DFT results

Cd1 Cu1 Ga1 [Pmmm, orthorhombic] / SCAN / theoretical Eg 0.00 eV
ordered InAs0.4Sb0.6 [I-4m2, tetragonal] / DFT (LDA) / ΔHf -0.13 eV atom⁻¹
Fe1 Ru1 Si4 [P4/mmm, tetragonal] / PET-OMat-S (machine-learned potential) / C11 154.3 GPa / C12 164.6 GPa / C13 176.3 GPa / C33 227.7 GPa / C44 86.56 GPa
Nb1 Se4 W1, 2D sheet / DFT-PBEsol / work function Φ 5.40 eV
NaH (sodium hydride) [Fm-3m, cubic], uniaxial strain ε = +1.2% along [001] / DFT-PBEsol / strain energy 0.208 meV/atom / uniaxial stress (tension positive) 0.488 GPa
ordered Ge0.5Si0.5C [R3m, rhombohedral], (11-20)-plane biaxial strain: +1%, cell clamped out of plane / optB88-vdW / strain energy 3.430 meV/atom / mean in-plane stress σ∥ (positive = tensile) 4.756 GPa
Hf2Si (dihafnium silicide) [I4/mcm, tetragonal] / optB88-vdW / N(E) within ~0.2 eV of EF 0.423 states/eV per atom
Lu4GaNbO10 [Cc] / hybrid DFT (HSE06) / theoretical lowest direct band-gap energy E_dir 5.067 eV